First-principles data

## Al$_{3}$P$_{2}$As in P3m1, No. 156, (11$\bar{2}$0) surface plane, film thickness 7.8 Å
hybrid DFT (HSE06) results
valence band maximum below the vacuum level: 6.09 eV

## NaNbO3, (10-11) film, about 9 Å thick, with Se for the outermost O
DFT (PBEsol) results
valence band maximum below the vacuum level: 6.24 eV

## wurtzite MgTe in P6$_{3}$mc, No. 186, (10$\bar{1}$0) surface plane, film thickness 11.9 Å
DFT (r2SCAN) results
valence band maximum below the vacuum level: 6.14 eV

## BP in R$\bar{3}$m, No. 166, (11$\bar{2}$0) surface plane, film thickness 6.4 Å
DFT (PBEsol) results
valence band maximum below the vacuum level: 5.26 eV

## PtS$_{2}$ in Pnnm, No. 58, (001) surface plane, film thickness 7.4 Å
DFT (PBEsol) results
valence band maximum below the vacuum level: 4.73 eV

## GeSi$_{5}$ in Imm2, No. 44, (100) surface plane, 7.7 Å slab, dangling bonds saturated with H
HSEsol results
valence band maximum below the vacuum level: 5.16 eV

## B1 LiCl, (110) surface plane, film thickness 14.3 Å
HSE06+D3(BJ) results
valence band maximum below the vacuum level: 7.66 eV

## AlTaO$_{4}$ in C2/m, No. 12, (100) surface plane, film thickness 11.6 Å
DFT (r2SCAN) results
valence band maximum below the vacuum level: 7.92 eV

## Rb$_{2}$Se$_{3}$ in Cmc2$_{1}$, No. 36, (110) surface plane, film thickness 18.7 Å
PBE+D3 results
valence band maximum below the vacuum level: 3.61 eV

## wurtzite MgO in P6$_{3}$mc, No. 186, (10$\bar{1}$0) surface plane, film thickness 8.6 Å
HSE06@PBE results
valence band maximum below the vacuum level: 6.77 eV
measured: MgO (Fm-3m): ionisation energy = 9.1 eV (UPS)

## AgCuS in Cmcm, No. 63, (010) surface plane, film thickness 10.1 Å
vdW-DF-cx results
valence band maximum below the vacuum level: 5.05 eV

## ordered CdS$_{0.25}$Se$_{0.75}$ in Cm, No. 8, (010) surface plane, film thickness 6.4 Å
DFT (PBEsol) results
valence band maximum below the vacuum level: 5.89 eV